CdTeO4 in Pbcn; DFT (r2SCAN); energy of formation: -1.2 eV per atom